With TASK, we obtain for a vacant O site with 2 N occupying 2 adjacent O sites, near the amorphous HfO$_{2}$/amorphous In$_{2}$O$_{3}$ interface (2.4 Å into the amorphous In2O3 from interface 1) (remark: one site in one model; the glass itself may hold the carrier; the same calculation in HSE06 missed its lab check) a (+3/+1) charge transition level above the VBM of amorphous In$_{2}$O$_{3}$ of 0.72 eV.